First-principles data

Formula	Symmetry	System	Functional	Remark	M_tot per cell [Bohr magnetons]	max. atomic spin moment ms [Bohr magnetons]
ScRhZn4	F-43m	neutral Sc-on-Rh antisite (Sc_Rh), supercell size: 24 atoms	r²SCAN+D3(BJ)-ATM	doubtful	0.370	0.117
Gd2Si2O7	C2/m	neutral O vacancy (site 1 of 3), 33-atom cell	DFT-r2SCAN	-	42	6.751
Mn2Cr3AlSe8	R-3m	neutral Mn-on-Cr antisite (Mn_Cr), supercell size: 28 atoms	DFT-PBEsol	-	38.93	4.110
CaGa2SiN4	I-42m	neutral Si vacancy (V_Si), supercell size: 32 atoms	DFT-PBEsol	doubtful: the moment doesn't fit the electron count, so bands are partly filled on this k-mesh	3.164	0.526